Computed values

[DFT-r2SCAN] CoSi2 (Fm-3m), Ar trapped at a vacancy of Si, Ar next to 4 Co and 6 Si, including the vacancy's formation, Ar taken from Ar gas, removed Si referred to the pure element (remark: not checked against measurements): energy of solution ΔE_sol (ZPE not included) = 7.78 eV, ZPE-corrected solution energy = 7.81 eV
[RPBE on r2SCAN geometries] boron interstitial in amorphous Ta₄N, relaxed from the largest voids, mean over sites (remark: not checked against measurements; a learned potential made the glass): solution energy referenced to bulk B = -1.18 eV